Calculated properties

Compound, Space group, Case, Functional, Remark, Result
Ag2Tl2Rb3CsTe4, Pm, -, HSE06, -, mean atomic volume 39.9 Å^3/atom
Al5P3O3, Pmm2, -, HSE06, -, transverse sound velocity v_t of the polycrystalline aggregate 4.157 km s⁻¹; Debye characteristic temperature from elastic data 529.2 K
Hf4Al, I4/m, -, r²SCAN, doubtful, bulk resistivity at room temperature 105.6 uOhm cm
GaIn3P3As, Pm, at 2 GPa, r²SCAN, -, minimum optical phonon frequency ω_min at the Γ point (imaginary modes negative) 55.47 1/cm
SrBaSe2O6, R-3, +1.5% uniaxial strain along [1-100], HSE06, -, calculated E_g 5.65 eV
anti-ThCr2Si2-type BiGd2O2, -, -2% biaxial strain in the (001) plane, r²SCAN, -, mean atomic volume 20.3 Å^3/atom
Ge2Sn4Se5Te, P3m1, -, MACE-MPA-0 (machine-learned potential), -, ΔE_f -0.34 eV per atom
InAg2Sc, Fm-3m, -, r²SCAN, -, electron-phonon mass enhancement parameter λ 0.332; mean free path l_e of conduction electrons at 300 K 8.176 nm